{"formula": "PtAu2Cu4", "sg": "I4/mmm", "xc": "r2SCAN+SOC", "density of states N(E) averaged over approximately EF ± 0.4 eV [states/eV per atom]": 0.323}
{"formula": "Fe4CoGa2", "sg": "R-3m", "case": "(0001) surface, 5.8 Å film", "xc": "r²SCAN", "density of states N(E) averaged over approximately EF ± 0.2 eV [states/eV per atom]": 0.650, "spin polarization around the Fermi energy [%]": -49.71, "maximum local spin moment [μ_B]": 2.868}
{"formula": "Y3IrNi2Al3", "sg": "P31m", "case": "neutral aluminum interstitial, periodic cell with 27 atoms", "xc": "HSE", "density of states N(E) averaged over approximately EF ± 0.4 eV [states/eV per atom]": 0.468}
{"formula": "La3LuNi4Sn2", "sg": "Amm2", "xc": "r²SCAN", "average distance d_avg from Lu to the 6 nearest atoms [Å]": 2.826}
{"formula": "LiNbO3-type ZnTiO3", "sg": "R3c", "case": "Ru substituting for Zn, 1 in 8", "xc": "r2SCAN+D3(BJ)-ATM", "ΔE_sub [eV]": 2.2}
{"formula": "cubic TiAl3(111) slab", "case": "11.4 Å thick film", "xc": "HSE", "density of states N(E) averaged over approximately EF ± 0.2 eV [states/eV per atom]": 0.247}
{"formula": "MgPdO3", "sg": "R-3", "xc": "r²SCAN", "C33 [GPa]": 237.0, "C44 [GPa]": 88.33, "Poisson's ratio (Hill)": 0.298, "longitudinal acoustic velocity (polycrystalline average) [km s⁻¹]": 7.077, "speed of sound (shear waves, polycrystal) [km s⁻¹]": 3.793, "Debye temperature (elastic) [K]": 575.8}
{"formula": "Cs2GeSe4", "sg": "P-1", "case": "neutral vacant selenium site (site 1 of 3), 28-atom simulation cell, with respect to the elemental phases", "xc": "HSE", "remark": "doubtful: it includes the strain energy of another functional's geometry", "formation energy [eV]": 1.4}
{"formula": "Al2Rh2Ni3Ag", "sg": "P-4m2", "xc": "MACE-MPA-0 (machine-learned potential)", "remark": "doubtful: the cell and its end members may not have kept one structure", "alloy formation enthalpy from the P-4m2 parent compounds Al4Ni3Ag and Rh4Ni3Ag [meV per atom]": -240.8}
{"formula": "Rh4Pd", "sg": "Immm", "case": "(001) surface, 6.7 Å film", "xc": "HSE", "computed VBM–CBM gap [eV]": 0.0}
{"formula": "Ti2InAl(110) slab", "sg": "P4/mmm", "case": "8.1 Å thick film", "xc": "GGA-PBEsol", "density of states N(E) averaged over approximately EF ± 0.2 eV [states/eV per atom]": 1.058}
{"formula": "BeZn3S4", "sg": "P-43m", "case": "cadmium at the zinc position, substitution level 1/12", "xc": "SCAN0", "computed widest band gap in the vicinity of the Fermi level [eV]": 4.805, "computed energy gap between occupied and unoccupied states [eV]": 4.805}
{"formula": "Sr2PdZnAl6", "sg": "R-3", "case": "silicon at the aluminum position, substitution level 1/24", "xc": "HSE", "remark": "doubtful: it includes the strain energy of another functional's geometry", "ΔE_sub [eV]": 0.5}
{"formula": "Y3Sc2InN6", "sg": "C2/m", "case": "(100) surface, 5.0 Å film", "xc": "LDA", "remark": "doubtful: it includes the strain energy of another functional's geometry", "surface energy σ [J m⁻²]": 3.1}
{"formula": "Fe6Al2B", "sg": "P-62m", "xc": "r²SCAN", "computed VBM–CBM gap [eV]": 0.0}
{"formula": "CsAgRuBr6", "sg": "P312", "xc": "GGA-PBEsol", "maximum local spin moment [μ_B]": 1.130}
{"formula": "W3MoRu12", "sg": "Pmm2", "case": "neutral ruthenium on the tungsten site (site 1 of 3), periodic cell with 32 atoms", "xc": "r2SCAN+SOC", "density of states N(E) averaged over approximately EF ± 0.4 eV [states/eV per atom]": 0.892}
{"formula": "Ti3MoRh2", "sg": "P-3m1", "xc": "r²SCAN", "density of states N(E) averaged over approximately EF ± 0.4 eV [states/eV per atom]": 0.505}
{"formula": "MgCd2Zn3Te6", "sg": "Pmm2", "case": "neutral cadmium on the tellurium site (site 3 of 6), 24-atom simulation cell, with respect to the elemental phases", "xc": "vdW-DF2", "remark": "doubtful: it includes the strain energy of another functional's geometry", "formation energy [eV]": 2.4}
{"formula": "In6AlP4As3", "sg": "Cm", "case": "neutral aluminum on the arsenic site (site 1 of 3), periodic cell with 42 atoms", "xc": "r²SCAN", "mean radial displacement of the defect's first coordination shell (positive outward) [Å]": 0.024, "max. displacement of host atoms [Å]": 0.105}
{"formula": "AgCu2", "sg": "Cm", "case": "zinc at the copper position (site 3 of 6), substitution level 1/24", "xc": "GGA-PBEsol", "density of states N(E) averaged over approximately EF ± 0.4 eV [states/eV per atom]": 0.295}
{"formula": "AgSn2As3", "sg": "Cc", "case": "sulfur at the arsenic position (site 1 of 3), substitution level 1/18", "xc": "r²SCAN", "ΔE_sub [eV]": 0.2}
{"formula": "IrCu", "case": "(100)-oriented film, film thickness ~11 Å, {111}-oriented with respect to the parent cubic axes, Al in place of the outermost Cu", "xc": "TASK", "WF [eV]": 4.9}
{"formula": "SrZrSbAsO8", "sg": "Cm", "xc": "SevenNet-l3i5+D3(BJ) (machine-learned potential)", "frequency of the highest optical mode at Γ in the computed cell [cm^-1]": 865.5}